Computed values

BN, knocked-on nitrogen atom, hexagonal BN structure, atom with 3 B neighbours, 192 atoms at 0 K, lattice from r2SCAN+rVV10, recoil direction [1 -0.27 -0.73 -0.74] (64° from a bond), passing 0.7 Å from the B atom 4.0 Å along the path
functional: r²SCAN molecular dynamics
remark: not checked against measurements; from the kinematics of one head-on collision with a free atom
E_min of H ions to transfer Ed (any surviving defect): 113 eV
E_min of He ions to transfer Ed (any surviving defect): 41.1 eV
E_min of B ions to transfer Ed (any surviving defect): 28.9 eV
E_min of F ions to transfer Ed (any surviving defect): 29.1 eV
E_min of Ar ions to transfer Ed (any surviving defect): 36.9 eV
E_min of As ions to transfer Ed (any surviving defect): 53.5 eV

cubic GaSb [F-43m, no. 216], knocked-on gallium atom, T = 0 K, N = 144 atoms, CN = 4 (Sb), PKA direction [1 1 0.17], 28° off the PKA→Sb bond vector, impact parameter b = 0.5 Å to Ga 4.3 Å ahead
functional: r²SCAN molecular dynamics
remark: not checked against measurements; from the kinematics of one head-on collision with a free atom
E_min of H ions to transfer Ed (any surviving defect): 203 eV
E_min of He ions to transfer Ed (any surviving defect): 55.5 eV
E_min of B ions to transfer Ed (any surviving defect): 24.5 eV
E_min of F ions to transfer Ed (any surviving defect): 16.9 eV
E_min of Ar ions to transfer Ed (any surviving defect): 12.3 eV
E_min of As ions to transfer Ed (any surviving defect): 11.4 eV